Computed values

HISS predicts that Sr2Ag2PBi(11-20) surface (#156) (9.3 Å thick film) has a theoretical direct band gap of 1.293 eV.

r2SCAN predicts that BiAsS3 (Pnma) has a cell volume per atom of 25 Å^3/atom.

PBEsol predicts that Pt5Mo(010) surface (#65) (5.9 Å thick film) has a work function Φ of 5.3 eV.

In experiments on ZnTe (cubic, F-43m), the band gap is 2.2 eV (298 K). BEEF-vdW gives ZnTe (zinc telluride) (#59) a theoretical direct band gap of 1.236 eV.

HSE06 gives Rh2Ir3Pt3 (C222) an isotropic aggregate V_P of 5.207 km/s, a speed of sound (shear waves, polycrystal) of 2.824 km/s and a Debye characteristic temperature from elastic data of 387.0 K.

r2SCAN gives the (110) surface of Sc5Co4Ga (P4/mmm) (4.4 Å film) a surface energy per unit area of 1.7 J m⁻².

HSE06 predicts that Pb at the Zr position (site 1 of 3) in Zr5HfN6 (#187) (1 in every 20 substituted) has an energy of substitution of 7.5 eV.

r²SCAN+D3(BJ) gives a two-dimensional structure of SnTa2HfSe8 (#10) (2-layer stack) a mean distance to the closest neighbouring atom of 2.594 angstrom, a vertical height h between the lowest and highest atoms of 9.380 angstrom and a mean layer spacing of 6.155 angstrom.

r²SCAN+rVV10 predicts that Ni substituting for Hg in Cu2HgSnTe4 (I-42m) (1 in 4) (remark: doubtful) has an energy of substitution of 0.4 eV.

r²SCAN+rVV10 gives Co at the Mg position in CaIrO3-type magnesium metagermanate (1 in every 6 substituted) a total magnetization of the cell of 3 Bohr magnetons and a maximum local spin moment of 2.591 Bohr magnetons.

r²SCAN+SOC gives GaHfSc2 (#123) (remark: doubtful) an average Fermi velocity of 3.000 10⁵ m/s.

HISS predicts that the (101) surface of MgPd5Ag4 (P4/mmm) (6.2 Å film) (remark: doubtful: it includes the strain energy of another functional's geometry) has a surface energy per unit area of 1.3 J m⁻².